First-principles data

| formula | space group | method | result |
|---|---|---|---|
| Ba₈Ca₃Nb₅O₂₄ | #139 | r²SCAN | states at the Fermi level per eV per atom of its element (Ba 5d) 0.026; states at the Fermi level per eV per atom of its element (Ca 3d) 0.019; states at the Fermi level per eV per atom of its element (Nb 4d) 0.005; states at the Fermi level per eV per atom of its element (O 2p) 0.39 |
| Sc6AgGa2 | P42/mnm | r²SCAN | states at the Fermi level per eV per atom of its element (Sc 3d) 0.99; states at the Fermi level per eV per atom of its element (Ag 4d) 0.066; states at the Fermi level per eV per atom of its element (Ga 4s) 0.015; states at the Fermi level per eV per atom of its element (Ga 4p) 0.22 |
| SrSb₃ | #12 | r2SCAN+rVV10 | states at the Fermi level per eV per atom of its element (Sr 4d) 0.065; states at the Fermi level per eV per atom of its element (Sb 5s) 0.018; states at the Fermi level per eV per atom of its element (Sb 5p) 0.15 |
| CaRh₃GaGe | #187 | r²SCAN | states at the Fermi level per eV per atom of its element (Ca 3d) 0.16; states at the Fermi level per eV per atom of its element (Rh 4d) 0.52; states at the Fermi level per eV per atom of its element (Ga 4s) 0.040; states at the Fermi level per eV per atom of its element (Ga 4p) 0.35; states at the Fermi level per eV per atom of its element (Ge 4s) 0.043; states at the Fermi level per eV per atom of its element (Ge 4p) 0.35 |
| BaCu₃Ga₂ | #12 | r²SCAN | states at the Fermi level per eV per atom of its element (Ba 5d) 0.68; states at the Fermi level per eV per atom of its element (Cu 3d) 0.12; states at the Fermi level per eV per atom of its element (Ga 4s) 0.064; states at the Fermi level per eV per atom of its element (Ga 4p) 0.68 |
| Mg3RuRh2In3 | P-62m | r²SCAN | states at the Fermi level per eV per atom of its element (Ru 4d) 0.77; states at the Fermi level per eV per atom of its element (Rh 4d) 0.38; states at the Fermi level per eV per atom of its element (In 5s) 0.063; states at the Fermi level per eV per atom of its element (In 5p) 0.37 |
| Tl₃MnO₆ | #148 | r²SCAN | states at the Fermi level per eV per atom of its element (Tl 6s) 0.085; states at the Fermi level per eV per atom of its element (Tl 6p) 0.026; states at the Fermi level per eV per atom of its element (Mn 3d) 0.62; states at the Fermi level per eV per atom of its element (O 2p) 0.11 |
| TaRu₂Au | #123 | r²SCAN | states at the Fermi level per eV per atom of its element (Ta 5d) 0.18; states at the Fermi level per eV per atom of its element (Ru 4d) 0.78; states at the Fermi level per eV per atom of its element (Au 5d) 0.13 |
| Ca3Pd3Ge | Cmcm | r²SCAN | states at the Fermi level per eV per atom of its element (Ca 3d) 0.41; states at the Fermi level per eV per atom of its element (Pd 4d) 0.26; states at the Fermi level per eV per atom of its element (Ge 4s) 0.077; states at the Fermi level per eV per atom of its element (Ge 4p) 0.78 |
| TaNi₂Zn | #225 | r²SCAN | states at the Fermi level per eV per atom of its element (Ta 5d) 1.22; states at the Fermi level per eV per atom of its element (Ni 3d) 0.81; states at the Fermi level per eV per atom of its element (Zn 3d) 0.014 |
| Y₁₂Co₆Pb | #204 | r²SCAN | states at the Fermi level per eV per atom of its element (Y 4d) 0.48; states at the Fermi level per eV per atom of its element (Co 3d) 0.43; states at the Fermi level per eV per atom of its element (Pb 6s) 0.004; states at the Fermi level per eV per atom of its element (Pb 6p) 0.093 |
| Y3Pd2Sn3 | Cmcm | r²SCAN | states at the Fermi level per eV per atom of its element (Y 4d) 0.46; states at the Fermi level per eV per atom of its element (Pd 4d) 0.14; states at the Fermi level per eV per atom of its element (Sn 5s) 0.015; states at the Fermi level per eV per atom of its element (Sn 5p) 0.20 |
| TiV₅Sn₂ | #115 | r²SCAN | states at the Fermi level per eV per atom of its element (Ti 3d) 0.96; states at the Fermi level per eV per atom of its element (V 3d) 0.53; states at the Fermi level per eV per atom of its element (Sn 5s) 0.011; states at the Fermi level per eV per atom of its element (Sn 5p) 0.12 |
| Ba₄YbMn₃O₁₂ | #166 | r2SCAN+U | states at the Fermi level per eV per atom of its element (Ba 5d) 0.008; states at the Fermi level per eV per atom of its element (Yb 5d) 0.004; states at the Fermi level per eV per atom of its element (Yb 4f) 1.00; states at the Fermi level per eV per atom of its element (Mn 3d) 0.054; states at the Fermi level per eV per atom of its element (O 2p) 0.16 |
| BaAg₂O₃ | #59 | r²SCAN | states at the Fermi level per eV per atom of its element (Ag 4d) 0.28; states at the Fermi level per eV per atom of its element (Ba 5d) 0.026; states at the Fermi level per eV per atom of its element (O 2p) 0.27 |
| Ti₂Ni₂SnSb | #160 | r²SCAN | states at the Fermi level per eV per atom of its element (Ti 3d) 1.08; states at the Fermi level per eV per atom of its element (Ni 3d) 0.42; states at the Fermi level per eV per atom of its element (Sn 5s) 0.005; states at the Fermi level per eV per atom of its element (Sn 5p) 0.14; states at the Fermi level per eV per atom of its element (Sb 5s) 0.008; states at the Fermi level per eV per atom of its element (Sb 5p) 0.15 |